Nb4N3 (space group I4/mmm), O migration by the interstitial mechanism, at rest O takes a site of N and pushes that atom out, at the highest saddle for diffusion within the (001) plane, O next to 6 Nb, host N displaced off the lattice sites / r²SCAN / energy quantum of the softest of the three localised oxygen vibrations with the host held fixed 34 meV / intermediate ħω of the three localized O modes in a rigid host lattice 41 meV / highest O vibrational frequency ħω in the rigid-lattice approximation 53 meV